1. InVO4 (P-1): r2SCAN meta-GGA rigidity modulus 40 GPa, Young's modulus 105 GPa
2. Cs2AgScF6 (Fm-3m): r2SCAN meta-GGA rigidity modulus 15 GPa, Young's modulus 41 GPa